Computed values

PBEsol predicts that the band of the Si-O stretch of O bonded to Hf and Si (mixed with the Hf-O stretch of O bonded to Hf and Si; one mode per cell) at the reacting site before the step O-HfCl3* + Me2NNH2 → O-HfCl2(NHNMe2)* + HCl (earlier: HfCl4 binds at O-H and loses Cl as HCl) on α-cristobalite SiO2(101) with 4.9 single silanols per nm² (1.6 nm² cell) (remark: not checked against measurements) has an infrared intensity (per cell, field normal to the surface) of 400 km/mol.